Simulation summary

Formula; Case; Functional; Remark; Thermodynamic energy threshold E_thr at 0 K [eV]
the gas-phase dissociative ionization e⁻ + ClNO2 → ClNO + O⁺ + 2 e⁻; -; r2SCAN-D4//ωB97X-D3(BJ); not checked against measurements; 16.98
gas-phase dissociative ionization e⁻ + InH2(hmds) → InH2⁺ + hmds + 2 e⁻; hmds: bis(trimethylsilyl)amido; B2GP-PLYP-D3(BJ)//ωB97X-D3(BJ); not checked against measurements; 10.33
gas-phase dissociative electron attachment e⁻ + Si(NH2)(NMe2) → Si(NMe2)⁻ + NH2; -; CCSD(T)//ωB97X-D3(BJ); "not checked against measurements; a ground state's spin is unsure"; 4.05
gas-phase dissociative ionization e⁻ + IrCp → Ir + Cp⁺ + 2 e⁻; -; B2GP-PLYP-D3(BJ)//ωB97X-D3(BJ); "not checked against measurements; includes a large, rough spin-orbit shift"; 11.27
gas-phase dissociative ionization e⁻ + HfCp2(OH) → HfCp2⁺ + OH + 2 e⁻; -; B2GP-PLYP-D3(BJ)//ωB97X-D3(BJ); not checked against measurements; 10.85
gas-phase dissociative electron attachment e⁻ + ZnMe(OEt) → Zn(OEt)⁻ + CH3; -; r2SCAN-D4//ωB97X-D3(BJ); not checked against measurements; 1.39
gas-phase dissociative ionization e⁻ + ScCl3(SMe2) → ScCl3 + Me2S⁺ + 2 e⁻; -; PBE0-D3(BJ)//ωB97X-D3(BJ); not checked against measurements; 9.82
gas-phase dissociative electron attachment e⁻ + Mo(PhEt)(CO)3 → Mo(CO)3⁻ + PhEt; PhEt: ethylbenzene; PBE0-D3(BJ)//ωB97X-D3(BJ); not checked against measurements; 1.41